Simulation summary

At the r2SCAN level, an unsupported Ø 0.47 nm nanowire with [100] axial orientation, made of Cu₃Al (Pmmn) (a shorter than b, 6 atoms per repeat, as Al₂Cu₄) shows a fractional coordination loss 1 − ⟨Z⟩/Z_bulk of the ideal cut (neighbors within 3.08 Å) of 50 % and an undercoordinated atom fraction (as cut, before relaxation) of 100 %.
According to r2SCAN, a free-standing 0.43 nm diameter [001] nanowire of TiSi2 (Fddd) (with a the shortest axis and c the longest, 9 atoms per repeat, as Ti3Si6) has a fractional coordination loss 1 − ⟨Z⟩/Z_bulk of the ideal cut (neighbors within 3.06 Å) of 60 % and an undercoordinated atom fraction (as cut, before relaxation) of 100 %.
At the r2SCAN level, a free-standing 0.78 nm diameter [110] nanowire of TaN (Fm-3m) (14 atoms per repeat, as Ta7N7) shows a fractional coordination loss 1 − ⟨Z⟩/Z_bulk of the ideal cut (neighbors within 2.64 Å) of 26 % and an undercoordinated atom fraction (as cut, before relaxation) of 79 %.
At the r2SCAN level, an unsupported Ø 2.04 nm nanowire with [100] axial orientation, made of WSi₂ (I4/mmm) (wire stoichiometry W₂₆Si₅₂, 78 atoms in the 1D unit cell) shows a fractional coordination loss 1 − ⟨Z⟩/Z_bulk of the ideal cut (neighbors within 3.13 Å) of 13 % and an undercoordinated atom fraction (as cut, before relaxation) of 37 %.
At the PBEsol level, an unsupported Ø 0.56 nm nanowire with [111] axial orientation, made of Ni (Fm3̄m) (14 atoms/cell) shows a fractional coordination loss 1 − ⟨Z⟩/Z_bulk of the ideal cut (neighbors within 2.94 Å) of 43 % and an undercoordinated atom fraction (as cut, before relaxation) of 100 %.
According to r2SCAN, an unsupported Ø 1.28 nm nanowire with [100] axial orientation, made of TiAl (P4/mmm) (indexed to the four-atom unit cell, 32 atoms per translational repeat, i.e. Al₁₆Ti₁₆) has a fractional coordination loss 1 − ⟨Z⟩/Z_bulk of the ideal cut (neighbors within 3.37 Å) of 22 % and an undercoordinated atom fraction (as cut, before relaxation) of 62 %.
According to r2SCAN, an unsupported Ø 0.48 nm nanowire with [110] axial orientation, made of OsSi (Pm3̄m) (wire stoichiometry Os₃Si₃, 6 atoms in the 1D unit cell) has a fractional coordination loss 1 − ⟨Z⟩/Z_bulk of the ideal cut (neighbors within 3.05 Å) of 57 % and an undercoordinated atom fraction (as cut, before relaxation) of 100 %.
At the r2SCAN level, an unsupported Ø 0.8 nm nanowire with [110] axial orientation, made of HfN (Fm3̄m) (wire stoichiometry Hf₇N₇, 14 atoms in the 1D unit cell) shows a fractional coordination loss 1 − ⟨Z⟩/Z_bulk of the ideal cut (neighbors within 2.7 Å) of 26 % and an undercoordinated atom fraction (as cut, before relaxation) of 79 %.